First-principles data

r2SCAN+rVV10 run on free-standing (0001) film of 2 cation layers cut from hexagonal (P-3m1) La2O3, orientation given in the axes of a 3.9 × 3.9 × 6.1 Å cell, both faces clean (remark: not checked against measurements) finished: surface stress along the 3.93 Å cell edge (tensile positive) = 2.96 N/m, surface stress in the in-plane direction orthogonal to the 3.93 Å edge of the surface cell (positive values tensile) = 2.96 N/m, magnitude of the surface shear stress along the 3.93 Å cell edge = 0.00 N/m